DFT results

compound	symmetry	case	method	remark	result
defect chalcopyrite CdAl2Te4	-	vacancy on the aluminum sublattice (V_Al), Wyckoff position 2b at (0, 0, 0.5), most favourable chemical potential limit for the defect	r2SCAN+rVV10 with HSE06 band edges	further charges may be stable	E_f(q = +3, E_F = E_VBM) 0.98 eV; E_f(q = +2, E_F = E_VBM) 1.30 eV; E_f(q = +1, E_F = E_VBM) 1.83 eV; E_f(q = 0, E_F = E_VBM) 2.36 eV; E_f(q = -1, E_F = E_VBM) 2.93 eV; E_f(q = -2, E_F = E_VBM) 4.16 eV
YMgInS4	Imma, No. 74	tin-for-indium substitution (Sn_In), in the growth regime where the defect forms most readily	r2SCAN with HSE06 band edges	-	E_f(q = +1, E_F = E_VBM) -1.22 eV; E_f(q = 0, E_F = E_VBM) 0.48 eV